DFT results

compound & system & method & remark & result \\
\hline
unsaturated bond on a Si atom bonded to three O atoms, close to the interface of SiO$_{2}$ on Si(110) & 4.3 Å into the amorphous SiO2 from interface 2, total charge 0, reaction: Si-H + H2O → Si-OH + H2 & r2SCAN+rVV10 + transition-state theory with a kT/h prefactor & one path at one site in one model; may include a change elsewhere in the stack; the reactants have a lower arrangement; not checked against measurements & log10 of the zero-point-corrected forward rate per second (at 125 °C) 4.0; log10 of the zero-point-corrected forward rate per second (at 400 °C) 7.9 \\
reaction 6 AlH3(N(CH3)3)(g) + 2 WOF4(g) → W(s) + WO2F2(g) + 6 AlF(g) + 6 N(CH3)3(g) + 9 H2(g) & - & RPBE//rev-vdW-DF2 & this method missed its lab check, putting depositions too far uphill & electronic reaction energy 2.24 eV; reaction free energy with each gas at 1 bar (200 °C) -7.30 eV; reaction free energy with each gas at 1 bar (300 °C) -9.15 eV; reaction free energy with each gas at 1 bar (400 °C) -11.00 eV \\